Relaxed structures from a DFT study of Ru(hfac)2(CO)2 adsorbed on Ru(0001) precovered with 13.2 Al per nm²

They can include metastable forms and reference structures, such as a clean host or a free molecule. Learned potentials proposed many of the starting structures, and made any amorphous part.

A slab (Al21C12F12H2O6Ru101), relaxed in rev-vdW-DF2 with the first 50 atoms held:
154
Lattice="13.5531 0 0 -6.7765 11.7373 0 0 0 30" pbc="T T F"
Ru 0 1.565 6
Ru 2.711 1.565 6
Ru 5.421 1.565 6
Ru 8.132 1.565 6
Ru 10.842 1.565 6
Ru -1.355 3.912 6
Ru 1.355 3.912 6
Ru 4.066 3.912 6
Ru 6.777 3.912 6
Ru 9.487 3.912 6
Ru -2.711 6.26 6
Ru 0 6.26 6
Ru 2.711 6.26 6
Ru 5.421 6.26 6
Ru 8.132 6.26 6
Ru -4.066 8.607 6
Ru -1.355 8.607 6
Ru 1.355 8.607 6
Ru 4.066 8.607 6
Ru 6.776 8.607 6
Ru -5.421 10.955 6
Ru -2.711 10.955 6
Ru 0 10.955 6
Ru 2.711 10.955 6
Ru 5.421 10.955 6
Ru 1.355 0.782 8.138
Ru 4.066 0.782 8.138
Ru 6.777 0.782 8.138
Ru 9.487 0.782 8.138
Ru 12.198 0.782 8.138
Ru 0 3.13 8.138
Ru 2.711 3.13 8.138
Ru 5.421 3.13 8.138
Ru 8.132 3.13 8.138
Ru 10.843 3.13 8.138
Ru -1.355 5.477 8.138
Ru 1.355 5.477 8.138
Ru 4.066 5.477 8.138
Ru 6.777 5.477 8.138
Ru 9.487 5.477 8.138
Ru -2.711 7.825 8.138
Ru 0 7.825 8.138
Ru 2.711 7.825 8.138
Ru 5.421 7.825 8.138
Ru 8.132 7.825 8.138
Ru -4.066 10.172 8.138
Ru -1.355 10.172 8.138
Ru 1.355 10.172 8.138
Ru 4.066 10.172 8.138
Ru 6.777 10.172 8.138
Ru 2.709 1.571 10.244
Ru 5.424 1.558 10.237
Ru 8.136 1.57 10.244
Ru 1.359 3.912 10.247
Ru 4.071 3.91 10.249
Ru -0.007 6.259 10.247
Ru 2.704 6.266 10.237
Ru 5.423 6.255 10.25
Ru 1.358 8.605 10.234
Ru 4.066 8.608 10.242
Ru -5.429 10.957 10.231
Ru -2.702 10.955 10.238
Ru 0.005 10.957 10.229
Ru 2.714 10.96 10.238
Ru 0.008 1.564 10.25
Ru 10.85 1.56 10.26
Ru -1.356 3.909 10.251
Ru 6.779 3.919 10.263
Ru 9.488 3.914 10.253
Ru -2.729 6.259 10.261
Ru 8.132 6.251 10.268
Ru -4.063 8.6 10.251
Ru -1.36 8.601 10.258
Ru 6.774 8.611 10.259
Ru 5.429 10.949 10.254
Ru -4.069 10.201 12.341
Ru 1.367 0.764 12.37
Ru 4.065 0.771 12.357
Ru 6.792 0.778 12.365
Ru 9.49 0.791 12.391
Ru 12.214 0.773 12.379
Ru 0.017 3.123 12.374
Ru 2.72 3.131 12.372
Ru 5.44 3.116 12.377
Ru 10.834 3.128 12.38
Ru 8.136 3.154 12.388
Ru 9.446 5.442 12.423
Ru -1.357 5.471 12.386
Ru 1.353 5.478 12.361
Ru 4.068 5.489 12.365
Ru 6.772 5.478 12.441
Ru -2.719 7.826 12.429
Ru 0.006 7.828 12.374
Ru 2.715 7.828 12.378
Ru 5.412 7.817 12.359
Ru 8.119 7.822 12.386
Ru -1.342 10.174 12.364
Ru 1.365 10.17 12.373
Ru 4.072 10.169 12.367
Ru 6.813 10.165 12.382
Al 5.439 1.579 14.426
Al -1.352 3.856 14.436
Al 4.273 4.032 14.397
Al -2.853 6.199 14.414
Al 6.732 7.268 14.415
Al -4.323 8.786 14.377
Al 5.57 10.849 14.447
Al 0.071 1.473 14.482
Al 2.704 1.558 14.469
Al 10.869 1.59 14.48
Al 8.138 1.724 14.47
Al 1.407 3.924 14.485
Al -0.007 6.251 14.48
Al 2.785 6.269 14.461
Al -1.399 8.621 14.472
Al 1.385 8.608 14.489
Al 4.217 8.559 14.475
Al -2.78 10.946 14.456
Al 0.014 10.978 14.47
Al 2.771 10.967 14.471
Al 7.894 4.52 14.637
O 5.075 4.253 16.013
C 6.285 4.676 16.015
O 8.809 5.097 16.24
O 7.325 7.405 16.16
C 9.912 5.935 16.442
C 8.536 8.082 16.404
F -5.751 10.377 16.422
C -3.875 7.318 16.738
F -2.208 4.069 16.951
H -3.047 7.859 17.2
C -5.243 9.37 17.206
C -2.649 5.287 17.413
Ru 7.109 5.606 17.431
F -1.554 6.061 17.608
F -4.096 9.838 17.741
O 5.371 6.397 18.149
F 7.411 9.207 18.195
C 6.964 4.079 18.46
F 10.359 5.033 18.614
F 3.464 8.411 18.569
O 6.846 3.116 19.091
O 8.155 6.663 19.058
F 2.904 6.419 19.27
C 5.22 6.981 19.271
C 3.763 7.44 19.471
C 7.548 7.1 20.075
C 6.166 7.266 20.257
F 3.536 7.94 20.703
F -4.164 8.444 20.746
C 8.503 7.532 21.209
H 5.819 7.713 21.184
F 9.203 6.464 21.654
F 7.863 8.077 22.266

A slab (Al21C12F12H2O6Ru101), relaxed in rev-vdW-DF2 with the first 50 atoms held:
154
Lattice="13.5531 0 0 -6.7765 11.7373 0 0 0 30" pbc="T T F"
Ru 0 1.565 6
Ru 2.711 1.565 6
Ru 5.421 1.565 6
Ru 8.132 1.565 6
Ru 10.842 1.565 6
Ru -1.355 3.912 6
Ru 1.355 3.912 6
Ru 4.066 3.912 6
Ru 6.777 3.912 6
Ru 9.487 3.912 6
Ru -2.711 6.26 6
Ru 0 6.26 6
Ru 2.711 6.26 6
Ru 5.421 6.26 6
Ru 8.132 6.26 6
Ru -4.066 8.607 6
Ru -1.355 8.607 6
Ru 1.355 8.607 6
Ru 4.066 8.607 6
Ru 6.776 8.607 6
Ru -5.421 10.955 6
Ru -2.711 10.955 6
Ru 0 10.955 6
Ru 2.711 10.955 6
Ru 5.421 10.955 6
Ru 1.355 0.782 8.138
Ru 4.066 0.782 8.138
Ru 6.777 0.782 8.138
Ru 9.487 0.782 8.138
Ru 12.198 0.782 8.138
Ru 0 3.13 8.138
Ru 2.711 3.13 8.138
Ru 5.421 3.13 8.138
Ru 8.132 3.13 8.138
Ru 10.843 3.13 8.138
Ru -1.355 5.477 8.138
Ru 1.355 5.477 8.138
Ru 4.066 5.477 8.138
Ru 6.777 5.477 8.138
Ru 9.487 5.477 8.138
Ru -2.711 7.825 8.138
Ru 0 7.825 8.138
Ru 2.711 7.825 8.138
Ru 5.421 7.825 8.138
Ru 8.132 7.825 8.138
Ru -4.066 10.172 8.138
Ru -1.355 10.172 8.138
Ru 1.355 10.172 8.138
Ru 4.066 10.172 8.138
Ru 6.777 10.172 8.138
Ru 8.136 1.547 10.238
Ru 2.711 1.573 10.244
Ru 10.837 1.552 10.241
Ru -1.347 3.915 10.239
Ru 4.07 3.911 10.24
Ru 6.776 3.907 10.242
Ru 9.488 3.911 10.24
Ru -2.7 6.261 10.242
Ru 5.411 6.267 10.233
Ru 8.131 6.264 10.238
Ru -4.065 8.611 10.241
Ru 6.767 8.605 10.241
Ru -5.413 10.953 10.249
Ru -2.711 10.96 10.247
Ru 0 1.568 10.252
Ru 5.427 1.571 10.255
Ru 1.356 3.912 10.271
Ru 0.006 6.263 10.26
Ru 2.703 6.257 10.27
Ru -1.345 8.605 10.251
Ru 1.351 8.602 10.255
Ru 4.07 8.605 10.252
Ru 2.712 10.948 10.253
Ru -0.006 10.96 10.262
Ru 5.423 10.956 10.252
Ru 8.137 3.108 12.341
Ru 10.857 3.118 12.322
Ru 6.758 5.472 12.325
Ru -2.724 7.83 12.349
Ru 8.129 7.83 12.349
Ru 1.371 0.781 12.363
Ru 4.072 0.803 12.364
Ru 6.776 0.786 12.384
Ru 12.209 0.775 12.381
Ru -0.004 3.13 12.382
Ru 2.734 3.135 12.365
Ru 5.422 3.166 12.38
Ru -1.348 5.47 12.398
Ru 1.358 5.472 12.422
Ru 4.068 5.457 12.377
Ru 9.493 5.484 12.401
Ru 2.723 7.819 12.382
Ru 5.428 7.804 12.405
Ru -4.059 10.163 12.375
Ru -1.358 10.176 12.395
Ru 1.356 10.168 12.371
Ru 4.079 10.152 12.38
Ru 6.792 10.169 12.371
Ru 9.478 0.774 12.454
Ru -0.008 7.811 12.471
Al -2.623 4.557 14.314
Al 8.039 4.593 14.258
Al -4.091 7.199 14.349
Al 0.06 1.58 14.449
Al 10.87 1.699 14.397
Al 6.903 8.54 14.431
Al -1.541 8.578 14.427
Al -2.739 11.046 14.447
Al 2.757 1.666 14.488
Al 5.38 1.778 14.466
Al 8.042 1.78 14.51
Al 1.394 3.867 14.458
Al 5.494 5.927 14.466
Al 2.786 6.171 14.495
Al 4.133 8.524 14.507
Al 1.357 8.578 14.463
Al -5.365 10.928 14.475
Al 2.724 10.935 14.464
Al 5.456 10.942 14.488
Al -0.015 10.993 14.484
Al -0.194 6.104 14.564
O 10.274 4.032 15.929
C 7.643 5.454 16.024
O -3.354 6.988 15.991
O 6.428 5.909 16.125
C 10.29 2.604 16.198
C -2.092 7.673 16.247
C 8.907 2.088 16.564
C -0.959 6.7 16.574
H 8.908 0.996 16.7
H -0.029 7.257 16.778
F -1.053 2.819 17.098
F -3.354 9.511 17.109
Ru 9.159 5.491 17.158
C 11.263 2.285 17.335
F 11.425 0.934 17.436
C -2.31 8.675 17.379
F -1.2 9.445 17.546
C 8.182 2.701 17.633
F 1.029 4.891 17.701
C -1.209 5.788 17.678
F 7.094 0.57 17.983
F 5.861 2.375 18.02
O 8.26 3.869 18.103
O -2.3 5.37 18.085
C 7.08 1.876 18.344
C 8.34 6.677 18.293
C 0.04 5.368 18.508
F 10.877 2.707 18.559
F -2.577 8.12 18.589
O 7.8 7.42 18.996
F 0.535 6.462 19.143
F -0.242 4.442 19.423
F 7.222 1.942 19.676

A slab (Al21C12F12H2O6Ru101), relaxed in rev-vdW-DF2 with the first 50 atoms held:
154
Lattice="13.5531 0 0 -6.7765 11.7373 0 0 0 30" pbc="T T F"
Ru 0 1.565 6
Ru 2.711 1.565 6
Ru 5.421 1.565 6
Ru 8.132 1.565 6
Ru 10.842 1.565 6
Ru -1.355 3.912 6
Ru 1.355 3.912 6
Ru 4.066 3.912 6
Ru 6.777 3.912 6
Ru 9.487 3.912 6
Ru -2.711 6.26 6
Ru 0 6.26 6
Ru 2.711 6.26 6
Ru 5.421 6.26 6
Ru 8.132 6.26 6
Ru -4.066 8.607 6
Ru -1.355 8.607 6
Ru 1.355 8.607 6
Ru 4.066 8.607 6
Ru 6.776 8.607 6
Ru -5.421 10.955 6
Ru -2.711 10.955 6
Ru 0 10.955 6
Ru 2.711 10.955 6
Ru 5.421 10.955 6
Ru 1.355 0.782 8.138
Ru 4.066 0.782 8.138
Ru 6.777 0.782 8.138
Ru 9.487 0.782 8.138
Ru 12.198 0.782 8.138
Ru 0 3.13 8.138
Ru 2.711 3.13 8.138
Ru 5.421 3.13 8.138
Ru 8.132 3.13 8.138
Ru 10.843 3.13 8.138
Ru -1.355 5.477 8.138
Ru 1.355 5.477 8.138
Ru 4.066 5.477 8.138
Ru 6.777 5.477 8.138
Ru 9.487 5.477 8.138
Ru -2.711 7.825 8.138
Ru 0 7.825 8.138
Ru 2.711 7.825 8.138
Ru 5.421 7.825 8.138
Ru 8.132 7.825 8.138
Ru -4.066 10.172 8.138
Ru -1.355 10.172 8.138
Ru 1.355 10.172 8.138
Ru 4.066 10.172 8.138
Ru 6.777 10.172 8.138
Ru 0.002 1.57 10.25
Ru 5.42 1.554 10.234
Ru 10.841 1.562 10.244
Ru -1.356 3.91 10.249
Ru 4.065 3.913 10.243
Ru 6.785 3.909 10.246
Ru 0.006 6.264 10.232
Ru 2.708 6.263 10.234
Ru -4.071 8.599 10.244
Ru -1.355 8.608 10.245
Ru 1.356 8.604 10.233
Ru 4.058 8.611 10.227
Ru 6.779 8.61 10.245
Ru -5.42 10.951 10.25
Ru -2.713 10.951 10.241
Ru -0.001 10.954 10.239
Ru 2.716 10.957 10.24
Ru 2.713 1.568 10.251
Ru 8.133 1.573 10.252
Ru 1.358 3.905 10.251
Ru 9.484 3.923 10.279
Ru -2.722 6.258 10.261
Ru 5.432 6.253 10.259
Ru 8.142 6.254 10.291
Ru 5.424 10.957 10.25
Ru -1.339 5.478 12.349
Ru 5.414 7.821 12.325
Ru 1.366 0.775 12.381
Ru 4.064 0.776 12.365
Ru 6.776 0.781 12.374
Ru 9.484 0.771 12.373
Ru 12.216 0.773 12.369
Ru 0.005 3.135 12.38
Ru 2.726 3.132 12.372
Ru 5.43 3.125 12.362
Ru 8.115 3.14 12.404
Ru 10.854 3.132 12.386
Ru 6.774 5.446 12.379
Ru 1.359 5.471 12.357
Ru 4.074 5.486 12.368
Ru -2.715 7.826 12.37
Ru 0.008 7.823 12.364
Ru 2.716 7.828 12.372
Ru 8.1 7.832 12.436
Ru -4.072 10.154 12.367
Ru -1.359 10.17 12.376
Ru 1.36 10.17 12.381
Ru 4.077 10.165 12.388
Ru 6.78 10.161 12.365
Ru 9.509 5.474 12.576
Al 10.872 1.634 14.387
Al -2.305 4.524 14.45
Al -0.062 6.181 14.433
Al 2.74 6.231 14.442
Al 6.579 7.118 14.39
Al -4.069 7.351 14.438
Al -1.425 8.52 14.406
Al 0.034 1.596 14.468
Al 2.745 1.603 14.48
Al 5.426 1.633 14.459
Al 8.111 1.663 14.454
Al 1.386 3.901 14.481
Al 4.519 4.188 14.466
Al 4.189 8.523 14.458
Al 1.354 8.583 14.482
Al -5.419 10.744 14.466
Al -2.782 10.924 14.458
Al 5.499 10.916 14.5
Al -0.024 10.956 14.483
Al 2.742 10.967 14.488
Al 8.28 4.506 14.581
C 6.541 5.6 15.753
O 5.45 4.864 15.857
O 9.163 4.44 16.242
O 9.255 7.221 16.271
C 10.584 4.566 16.456
F 10.602 2.193 16.903
C -3.151 7.016 17.009
C -2.524 5.829 17.086
F -2.291 9.257 17.124
Ru 7.789 5.686 17.232
C 11.012 3.423 17.374
F -1.19 3.369 17.491
H -1.633 5.771 17.713
O 6.553 7.185 17.918
C -2.75 8.192 17.87
C 6.914 4.325 18.074
F 5.703 9.798 18.396
O 6.382 3.45 18.615
F 10.497 3.517 18.616
F -3.806 8.673 18.566
F -1.769 7.882 18.735
F 4.203 8.255 18.777
O 8.883 5.985 19.124
C 6.491 7.672 19.094
C 5.391 8.746 19.195
C 8.404 6.556 20.141
C 7.267 7.378 20.211
F 5.23 9.214 20.448
F -3.031 6.613 21.226
H 7.02 7.852 21.156
C 9.222 6.306 21.426
F 9.15 4.998 21.763
F 8.782 7.029 22.479

A slab (Al21C12F12H2O6Ru101), relaxed in rev-vdW-DF2 with the first 50 atoms held:
154
Lattice="13.5531 0 0 -6.7765 11.7373 0 0 0 30" pbc="T T F"
Ru 0 1.565 6
Ru 2.711 1.565 6
Ru 5.421 1.565 6
Ru 8.132 1.565 6
Ru 10.842 1.565 6
Ru -1.355 3.912 6
Ru 1.355 3.912 6
Ru 4.066 3.912 6
Ru 6.777 3.912 6
Ru 9.487 3.912 6
Ru -2.711 6.26 6
Ru 0 6.26 6
Ru 2.711 6.26 6
Ru 5.421 6.26 6
Ru 8.132 6.26 6
Ru -4.066 8.607 6
Ru -1.355 8.607 6
Ru 1.355 8.607 6
Ru 4.066 8.607 6
Ru 6.776 8.607 6
Ru -5.421 10.955 6
Ru -2.711 10.955 6
Ru 0 10.955 6
Ru 2.711 10.955 6
Ru 5.421 10.955 6
Ru 1.355 0.782 8.138
Ru 4.066 0.782 8.138
Ru 6.777 0.782 8.138
Ru 9.487 0.782 8.138
Ru 12.198 0.782 8.138
Ru 0 3.13 8.138
Ru 2.711 3.13 8.138
Ru 5.421 3.13 8.138
Ru 8.132 3.13 8.138
Ru 10.843 3.13 8.138
Ru -1.355 5.477 8.138
Ru 1.355 5.477 8.138
Ru 4.066 5.477 8.138
Ru 6.777 5.477 8.138
Ru 9.487 5.477 8.138
Ru -2.711 7.825 8.138
Ru 0 7.825 8.138
Ru 2.711 7.825 8.138
Ru 5.421 7.825 8.138
Ru 8.132 7.825 8.138
Ru -4.066 10.172 8.138
Ru -1.355 10.172 8.138
Ru 1.355 10.172 8.138
Ru 4.066 10.172 8.138
Ru 6.777 10.172 8.138
Ru 5.424 1.549 10.224
Ru -0.003 1.562 10.245
Ru 8.135 1.565 10.25
Ru 10.84 1.563 10.228
Ru -1.353 3.914 10.228
Ru 4.06 3.913 10.227
Ru 2.702 6.264 10.239
Ru -4.07 8.602 10.244
Ru -1.346 8.609 10.243
Ru -5.42 10.949 10.249
Ru -2.71 10.958 10.249
Ru 0 10.951 10.235
Ru 2.712 10.956 10.24
Ru 2.71 1.571 10.256
Ru 1.356 3.911 10.255
Ru 6.79 3.925 10.255
Ru 9.48 3.927 10.258
Ru -2.72 6.256 10.257
Ru 0.006 6.258 10.25
Ru 5.43 6.259 10.258
Ru 8.139 6.259 10.282
Ru 1.36 8.605 10.252
Ru 4.059 8.607 10.254
Ru 6.777 8.604 10.252
Ru 5.424 10.957 10.251
Ru 5.417 3.111 12.307
Ru 10.858 3.139 12.326
Ru -1.354 5.463 12.332
Ru 4.06 5.462 12.327
Ru -2.699 7.829 12.345
Ru 1.357 0.786 12.364
Ru 4.071 0.791 12.37
Ru 6.78 0.781 12.374
Ru 9.495 0.792 12.38
Ru 12.193 0.792 12.374
Ru -0.016 3.12 12.357
Ru 2.72 3.136 12.386
Ru 8.138 3.127 12.365
Ru 1.34 5.465 12.416
Ru -0.001 7.813 12.391
Ru 2.715 7.816 12.42
Ru 5.415 7.825 12.373
Ru 8.138 7.844 12.411
Ru -4.058 10.154 12.381
Ru -1.351 10.169 12.377
Ru 1.361 10.17 12.386
Ru 4.072 10.181 12.378
Ru 6.775 10.157 12.378
Ru 6.774 5.473 12.502
Ru 9.515 5.472 12.556
Al 5.234 4.527 14.316
Al 5.41 1.726 14.448
Al 8.116 1.669 14.446
Al -2.442 4.557 14.435
Al 2.802 6.125 14.421
Al 6.721 7.317 14.435
Al -3.968 7.352 14.441
Al 4.17 8.617 14.45
Al -5.416 10.833 14.415
Al -0.014 1.575 14.475
Al 2.71 1.616 14.483
Al 10.85 1.771 14.452
Al 1.246 3.842 14.458
Al 8.098 4.508 14.498
Al -0.179 6.145 14.499
Al -1.449 8.555 14.451
Al 1.347 8.562 14.492
Al -2.753 10.962 14.457
Al -0.018 10.977 14.483
Al 2.725 11 14.486
Al 5.478 10.956 14.484
C 4.79 5.49 16.023
O 3.545 5.889 16.101
O 7.3 7.214 16.171
O 7.746 4.587 16.353
C 8.73 7.337 16.395
F -5.255 9.691 16.644
C 8.858 4.938 17.091
C 9.339 6.196 17.116
C -4.606 8.607 17.212
F 9.781 2.745 17.321
F -3.294 8.925 17.312
Ru 6.091 5.83 17.37
H -3.342 6.405 17.738
C 9.357 3.85 18.013
O 5.005 7.419 17.992
C 5.142 4.606 18.392
F 4.545 10.169 18.363
F 8.46 8.549 18.469
F 8.374 3.416 18.832
F 10.394 4.266 18.768
F 2.884 8.837 18.854
O 4.538 3.854 19.026
C 5.097 7.994 19.13
O 7.37 6.094 19.179
C 4.134 9.194 19.216
C 6.982 6.779 20.16
C 5.923 7.706 20.212
F 4.074 9.728 20.451
H 5.781 8.274 21.126
F 9.143 6.761 21.151
C 7.836 6.562 21.429
F 7.692 5.291 21.865
F 7.499 7.389 22.444

A slab (Al21Ru100), relaxed in rev-vdW-DF2 with the first 50 atoms held:
121
Lattice="13.5531 0 0 -6.7765 11.7373 0 0 0 30" pbc="T T F"
Ru 0 1.565 6
Ru 2.711 1.565 6
Ru 5.421 1.565 6
Ru 8.132 1.565 6
Ru 10.842 1.565 6
Ru -1.355 3.912 6
Ru 1.355 3.912 6
Ru 4.066 3.912 6
Ru 6.777 3.912 6
Ru 9.487 3.912 6
Ru -2.711 6.26 6
Ru 0 6.26 6
Ru 2.711 6.26 6
Ru 5.421 6.26 6
Ru 8.132 6.26 6
Ru -4.066 8.607 6
Ru -1.355 8.607 6
Ru 1.355 8.607 6
Ru 4.066 8.607 6
Ru 6.776 8.607 6
Ru -5.421 10.955 6
Ru -2.711 10.955 6
Ru 0 10.955 6
Ru 2.711 10.955 6
Ru 5.421 10.955 6
Ru 1.355 0.782 8.138
Ru 4.066 0.782 8.138
Ru 6.777 0.782 8.138
Ru 9.487 0.782 8.138
Ru 12.198 0.782 8.138
Ru 0 3.13 8.138
Ru 2.711 3.13 8.138
Ru 5.421 3.13 8.138
Ru 8.132 3.13 8.138
Ru 10.843 3.13 8.138
Ru -1.355 5.477 8.138
Ru 1.355 5.477 8.138
Ru 4.066 5.477 8.138
Ru 6.777 5.477 8.138
Ru 9.487 5.477 8.138
Ru -2.711 7.825 8.138
Ru 0 7.825 8.138
Ru 2.711 7.825 8.138
Ru 5.421 7.825 8.138
Ru 8.132 7.825 8.138
Ru -4.066 10.172 8.138
Ru -1.355 10.172 8.138
Ru 1.355 10.172 8.138
Ru 4.066 10.172 8.138
Ru 6.777 10.172 8.138
Ru 5.424 1.561 10.248
Ru 8.134 1.561 10.247
Ru 10.841 1.559 10.241
Ru -1.352 3.91 10.23
Ru 4.069 3.916 10.245
Ru 6.779 3.917 10.233
Ru 9.484 3.913 10.24
Ru -2.713 6.262 10.24
Ru 0.005 6.264 10.241
Ru 5.421 6.259 10.238
Ru -4.069 8.603 10.233
Ru -1.351 8.607 10.247
Ru 4.062 8.61 10.248
Ru 6.777 8.608 10.238
Ru -5.423 10.95 10.245
Ru -2.706 10.954 10.248
Ru -0.001 1.564 10.253
Ru 2.715 1.562 10.252
Ru 1.356 3.914 10.253
Ru 2.708 6.259 10.256
Ru 8.132 6.26 10.267
Ru 1.357 8.605 10.253
Ru 0.001 10.954 10.251
Ru 2.713 10.955 10.253
Ru 5.42 10.957 10.256
Ru 8.132 3.147 12.346
Ru 10.852 3.148 12.339
Ru -1.366 5.46 12.339
Ru -2.725 7.817 12.346
Ru 1.36 0.77 12.376
Ru 4.075 0.777 12.382
Ru 6.788 0.796 12.402
Ru 9.491 0.8 12.408
Ru 12.199 0.789 12.397
Ru -0.005 3.133 12.368
Ru 2.724 3.132 12.376
Ru 5.439 3.139 12.362
Ru 1.35 5.473 12.397
Ru 4.084 5.481 12.367
Ru 6.768 5.475 12.384
Ru 9.503 5.468 12.405
Ru -0.013 7.813 12.408
Ru 2.728 7.818 12.411
Ru 5.445 7.811 12.351
Ru 8.13 7.833 12.384
Ru -4.065 10.152 12.362
Ru -1.362 10.156 12.402
Ru 1.36 10.169 12.402
Ru 4.081 10.161 12.412
Ru 6.782 10.155 12.367
Al -2.566 4.611 14.448
Al 0.022 1.593 14.475
Al 2.713 1.563 14.469
Al 5.432 1.651 14.49
Al 8.149 1.793 14.486
Al 10.876 1.79 14.478
Al 1.342 3.879 14.475
Al 4.278 4.035 14.461
Al 8.017 4.615 14.456
Al -0.178 6.118 14.478
Al 2.767 6.207 14.496
Al 6.719 7.075 14.452
Al -4.054 7.181 14.456
Al -1.545 8.478 14.486
Al 4.269 8.49 14.487
Al 1.335 8.558 14.486
Al -5.421 10.709 14.461
Al -2.78 10.902 14.49
Al 5.495 10.932 14.496
Al -0.02 10.966 14.494
Al 2.743 10.997 14.487
